DFT results

According to HSE, interstitial nitrogen (N$_{i}$) in monoclinic Ga$_2$O$_3$ (neutral charge state with 1 unpaired electron) has an on-site force constant of N (softest direction) of 5.1 eV/Å², an on-site force constant of N (intermediate direction) of 30.3 eV/Å² and an on-site force constant of N (stiffest direction) of 52.7 eV/Å².

According to r2SCAN+rVV10, a C atom (in C2H5; bonded to 3 H and C; one of 2 alike) of reacted AlEt3 (split into C2H5Al (on Pt) and 2 × C2H5 (on Pt)) on adsorbate-free Pt(111) (at a coverage of 0.94/nm²) (remark: other products may be lower) has a shortest bond length C-H of 1.09 Å, a longest bond length C-H of 1.10 Å, a bond length C-C of 1.51 Å and a height above the adsorbate-free surface's top heavy atom of 2.9 Å.